compound, space group, functional, mean interband ε2 from 800 to 2500 nm
PdPt5B3, C2/m, r2SCAN meta-GGA, 12